Simulation summary

We ran DFT (r2SCAN) on tin carbide (SnC) (space group C2/m, #12) and found that its average distance d_avg from C to the 4 nearest atoms is 1.992 Å. When a neutral Se vacancy (site 1 of 3) in MgZn5S3Se3 (space group Cm) (36-atom cell, from the pure elements) is calculated with r²SCAN+SOC (remark: doubtful: it includes the strain energy of another functional's geometry), the ΔEf is 4.0 eV.